crystal; system; functional; remark; log10(r/s⁻¹) for barrier crossing per vacant site from the gas at 1 Torr and 25 °C; log10(r/s⁻¹) for barrier crossing per vacant site from the gas at 1 Torr and 250 °C; log10(r/s⁻¹) for barrier crossing per vacant site from the gas at 1 Torr and 600 °C; log10 of the forward rate constant (s⁻¹) at 25 °C, starting from the adsorbed reactant; log10 of the forward rate constant (s⁻¹) at 250 °C, starting from the adsorbed reactant
Si(111), with one H on each top Si atom; etch step (*Si)SiHCl2 + HF(g) → *SiH + SiHCl2F(g) (HF breaking the last Si-Si back bond), 1.15 nm² cell; transition-state theory on HSE06-D3(BJ)//r2SCAN+rVV10; r2SCAN+rVV10 missed its lab check on barriers; -20.8; -10.7; -5.3; -14.6; -3.4